r2SCAN predicts that Ca₂MgCo₂ (Immm) (lattice fixed to that of Ca₂MgRh₂) (remark: doubtful; without LO-TO splitting) has a highest zone-center phonon of 234 cm⁻¹.
r2SCAN gives CdSiN2 (I-42d) (at 4 GPa) (remark: without LO-TO splitting) a highest zone-center phonon of 944 cm⁻¹.
MACE-MPA-0 (machine-learned potential) gives AlNb2Mo3 (Cmmm) (remark: without LO-TO splitting) a highest zone-center phonon of 267 cm⁻¹.
PBEsol predicts that Ti₃N (R-3c) (remark: without LO-TO splitting) has a highest zone-center phonon of 598 cm⁻¹.